First-principles data

formula & symmetry & system & method & shortest Cu-I distance (among the unstrained crystal's neighbours, at the highest stress) [Å] & longest Cu-I distance (among the unstrained crystal's neighbours, at the highest stress) [Å] \\
\hline
cubic copper monoiodide & F$\bar{4}$3m, cubic & under (111)[$\bar{1}$$\bar{1}$2] shear, all other stress components relaxed & r²SCAN & 2.58 & 2.79 \\